r2SCAN+D3(BJ) run on orthorhombic C10H6N4O4 (Fmmm), at 1.5 GPa finished: longest N–X distance (X = first-shell neighbor) = 1.055 angstrom, relative volume variation = -6.330 %
DFT (PBEsol) run on orthorhombic Ag2Ca (Imma), +2% biaxial strain in the (001) plane, other dimensions held finished: calculated bandgap = 0.0 eV
r2SCAN meta-GGA run on monoclinic Ti8C2N3 (C2/m), at 6 GPa finished: N(E) within ~0.4 eV of EF = 0.491 states/eV per atom
N12 run on hexagonal germanium selenide (P6_3/mmc), at 2 GPa finished: N(E) within ~0.2 eV of EF = 0.174 states/eV per atom, average band velocity magnitude at EF = 6.505 10⁵ m/s
PET-OMat-S (machine-learned potential) run on monoclinic titanium oxyfluoride (C2/c) (remark: doubtful) finished: mean atomic volume = 14 A^3/atom
HSE06 hybrid DFT run on orthorhombic VTaZr2Ge2 (Immm) finished: calculated bandgap = 0.0 eV
r2SCAN+rVV10 run on gamma-palladium(II) chloride finished: compression modulus = 28 GPa
r2SCAN meta-GGA run on tetragonal GaCu3Te4 (I-42m), on the lattice of Ag3GaTe4 finished: N(E) within ~0.2 eV of EF = 0.760 states/eV per atom, Voigt–Reuss–Hill shear modulus = 15.33 GPa, polycrystalline Young's modulus (Hill) = 37.61 GPa, elastic constant C11 = 36.56 GPa, elastic constant C12 = 16.05 GPa, elastic constant C13 = 15.79 GPa
DFT (PBEsol) run on monoclinic gadolinium dicarbide (C2/c) finished: wavenumber of the lowest-lying optical phonon at the Brillouin zone centre (negative if imaginary) = 92.22 cm-1
SCAN run on Li4Zn3 (P6/mmm) (remark: doubtful: it includes the strain energy of another functional's geometry) finished: formation enthalpy = -0.2 eV atom⁻¹
DFT (PBEsol) run on orthorhombic Cu3AsTe4 (Pmn2_1), -1.5% biaxial strain in the (001) plane finished: N(E) within ~0.4 eV of EF = 0.432 states/eV per atom, strain energy = 4.011 meV/atom, average of the two in-plane principal stresses (tension taken as positive) = -1.581 GPa
TPSS run on monoclinic Zn2Mg2SiGeO8 (Cm), at 12 GPa finished: electron band mass = 0.33 m_0
PET-MAD-S 1.6 (machine-learned potential) run on chalcopyrite ZnSiAs2 (I-42d), +3.6% uniaxial strain along [001] finished: mean atomic volume = 22 A^3/atom
DFT-LDA run on PbHg3S4 (P-43m) finished: elastic constant C44 = 5.36 GPa, Hill-averaged Poisson ratio = 0.458, vL (polycrystal) = 3.108 km s⁻¹, transverse acoustic velocity vT in polycrystalline form = 0.870 km s⁻¹, elastic Debye temperature θD = 98.52 K
r2SCAN meta-GGA run on hexagonal Mg3Au2Y3 (P-62m) finished: mean atomic volume = 25 A^3/atom
r2SCAN meta-GGA run on monoclinic alumina (C2/m) finished: reciprocal of the direction-averaged inverse hole effective mass = 1.429 m_0